Simulation summary

[PBEsol] ferroelectric orthorhombic HfO2, F_{i} migration, path: the lowest for long-range travel along one line, charge -1 (remark: not checked against measurements): lowest principal component of the activation elastic dipole tensor, transition state minus the orientation average of the ground state (positive if the crystal expands) = -8.7 eV, middle eigenvalue of ΔP = P_saddle − ⟨P_ground state⟩, with ⟨ ⟩ the average over orientations (positive for lattice expansion) = -0.4 eV, largest principal value of the saddle-point elastic dipole tensor relative to the orientationally averaged ground-state dipole tensor (positive for lattice expansion) = 10.4 eV
[HSE06] 4H-SiC, B_{i} migration, path: the lowest for long-range travel within one plane, charge +3 (remark: a rival form or path lies close; not checked against measurements): lowest principal component of the activation elastic dipole tensor, transition state minus the orientation average of the ground state (positive if the crystal expands) = -0.7 eV, middle eigenvalue of ΔP = P_saddle − ⟨P_ground state⟩, with ⟨ ⟩ the average over orientations (positive for lattice expansion) = 6.1 eV, largest principal value of the saddle-point elastic dipole tensor relative to the orientationally averaged ground-state dipole tensor (positive for lattice expansion) = 11.1 eV
[r2SCAN] w-AlN, Mg_{i} migration, path: the lowest for long-range travel within one plane, charge +2 (remark: a rival form or path lies close; not checked against measurements): lowest principal component of the activation elastic dipole tensor, transition state minus the orientation average of the ground state (positive if the crystal expands) = -1.0 eV, middle eigenvalue of ΔP = P_saddle − ⟨P_ground state⟩, with ⟨ ⟩ the average over orientations (positive for lattice expansion) = 1.0 eV, largest principal value of the saddle-point elastic dipole tensor relative to the orientationally averaged ground-state dipole tensor (positive for lattice expansion) = 5.5 eV
[PBEsol] bixbyite In2O3 in Ia-3, Cl migration by the interstitial mechanism, path: the lowest for long-range travel, charge +1 (remark: a rival form or path lies close; not checked against measurements): lowest principal component of the activation elastic dipole tensor, transition state minus the orientation average of the ground state (positive if the crystal expands) = -4.3 eV, middle eigenvalue of ΔP = P_saddle − ⟨P_ground state⟩, with ⟨ ⟩ the average over orientations (positive for lattice expansion) = -1.7 eV, largest principal value of the saddle-point elastic dipole tensor relative to the orientationally averaged ground-state dipole tensor (positive for lattice expansion) = 7.3 eV